Calculated properties

| crystal | space group | system | method | remark | energy relative to the ferromagnetic start [meV per Mn atom] |
|---|---|---|---|---|---|
| Mn$_2$AgAl | P4/mmm, no. 123 | NM calculation | GGA-PBE | doubtful: it includes the strain energy of another functional's geometry | 566.5 |
| MnSb$_2$Se$_4$ | C2/m, no. 12 | NM calculation | r2SCAN meta-GGA | doubtful: it includes the strain energy of another functional's geometry | 2700 |
| BiMn$_2$SbO$_6$ | R3, no. 146 | NM calculation | GGA-PBE | - | 1260 |
| Ba$_2$Mn$_2$OSe$_2$F$_2$ | I4/mmm, no. 139 | NM calculation | GGA-PBE | - | 1635 |
| CdMn$_2$O$_3$ | C2/m, no. 12 | ferromagnetic (010) planes stacked antiferromagnetically | rSCAN | doubtful: it includes the strain energy of another functional's geometry | -14.27 |
| MnSbS$_2$Br | C2/m, no. 12 | ferromagnetic (001) planes stacked antiferromagnetically | r2SCAN meta-GGA | doubtful: it includes the strain energy of another functional's geometry | 1.30 |
| ordered Ba$_{0.5}$Sr$_{0.5}$MnO$_3$ | P$\bar{6}$m2, no. 187 | NM calculation | GGA-PBEsol | - | 437.3 |
| MnSiN2 | Pna21 | no spin | vdW-DF-cx | doubtful: it includes the strain energy of another functional's geometry | 811.3 |